First-principles data

r2SCAN+U with independent particles and HSE06's gap gives tetragonal copper chromite (#141) (gap: HSE06, wavelength: 589, thickness: 30) a spread of the onset of absorption between polarisations of 0.04 eV, an absorption coefficient at 589 nm of 0.00 per μm, a limiting solar efficiency of a film 30 nm thick of 10.7 % and an electronic permittivity by independent particles of 5.62.

DFT-HSE06 predicts that MgMnTe2 (#122) has a calculated band gap of 3.28 eV.

DFT-r2SCAN predicts that Sc2SiS (Cmcm) has a formation energy of -1.50 eV per atom.

DFT-PBEsol predicts that BaRhBi (#12) has a formation energy of -0.59 eV per atom.

r2SCAN with independent particles and HSE06's gap, where absorption reaches 1 per μm predicts that NaCl-type zinc sulfide (gap: HSE06, wavelength: 633, thickness: 500) (remark: by direct transitions alone, 2.72 eV above the indirect gap) has a photon energy at which absorption reaches 1 per μm of 3.45 eV.

Boltzmann equation in r2SCAN, with Zn's mass set to 24.3 gives trirutile zinc tantalate (temperature: 300, mass of: Zn, mass: 24.3) a share of the lattice thermal conductivity that is tunnelling between modes at 300 K by the Boltzmann equation in r2SCAN, with one element's mass changed of 13.28 %, a share of the heat-carrying phonons' scattering that is by four-phonon collisions at 300 K by the Boltzmann equation in r2SCAN, with one element's mass changed of 14.2 %, a free path beyond which half of the heat is carried at 300 K by the Boltzmann equation in r2SCAN, with one element's mass changed of 17.7 nm, a lattice thermal conductivity along a at 300 K by the Boltzmann equation in r2SCAN, with one element's mass changed of 5.13 W/(m K), a lattice thermal conductivity along b at 300 K by the Boltzmann equation in r2SCAN, with one element's mass changed of 5.13 W/(m K) and a lattice thermal conductivity along c at 300 K by the Boltzmann equation in r2SCAN, with one element's mass changed of 4.34 W/(m K).

Boltzmann equation in PBEsol gives beta-gallium oxide (temperature: 300) a mean lattice thermal conductivity at 300 K by the Boltzmann equation in PBEsol of 16.24 W/(m K), a lattice thermal conductivity in its worst direction at 300 K by the Boltzmann equation in PBEsol of 12.36 W/(m K), a ratio of the best direction's lattice thermal conductivity to the worst's at 300 K by the Boltzmann equation in PBEsol of 1.69, a mean width of the phonons, as a share of their frequency, at 300 K by the Boltzmann equation in PBEsol of 1.38 % and a share of the lattice thermal conductivity that is tunnelling between modes at 300 K by the Boltzmann equation in PBEsol of 1.89 %. Experimentally, it has a thermal conductivity of 0.2 W/(cm K), or 20 W/(m K) (β).

DFT-r2SCAN gives CaNiRuB2 (#15) a magnetic moment of 0.00 μB per atom.

DFT-r2SCAN gives LiNbO3-type zinc metatitanate (#161) a volume of 10.3 Å³ per atom.

DFT-r2SCAN gives a (20-1)-oriented surface of Li2Ta3N5 (#12) a surface energy of 1.33 J/m².

DFT-HSE06 gives orthorhombic magnesium germanium nitride a lattice thermal conductivity along a at 300 K by the Boltzmann equation in HSE06 of 64.18 W/(m K), a lattice thermal conductivity along b at 300 K by the Boltzmann equation in HSE06 of 67.29 W/(m K), a lattice thermal conductivity along c at 300 K by the Boltzmann equation in HSE06 of 69.51 W/(m K), a free path beyond which half of the heat is carried at 300 K by the Boltzmann equation in HSE06 of 292.8 nm, a mean lattice thermal conductivity with one isotope of each element at 300 K by the Boltzmann equation in HSE06 of 73.89 W/(m K) and a share of the heat-carrying phonons' scattering that is by four-phonon collisions at 300 K by the Boltzmann equation in HSE06 of 1.8 %.

HSE06, on the structure from r2SCANh predicts that LuCuS2 (#156) has an electronic permittivity in HSE06 of 6.64.